Task: estimate the r2SCAN+rVV10 result for ScPdGe [P-62m].
Answer: surface energy for the energetically favored orientation and termination 1.62 J m⁻²

Q: What does r²SCAN give for Mn₃Al₂B₂ [Cmmm]?
A: The surface energy for the energetically favored orientation and termination is 1.45 J m⁻².

Task: estimate the r2SCAN+rVV10 result for PtSbTe [P2₁3].
Answer: surface energy for the energetically favored orientation and termination 0.60 J m⁻² and Φ (lowest-energy face, lowest-energy termination) 4.68 eV

Q: What does r²SCAN give for NbV [Pm-3m]?
A: The surface energy for the energetically favored orientation and termination is 2.19 J m⁻² and the Φ (lowest-energy face, lowest-energy termination) is 4.72 eV.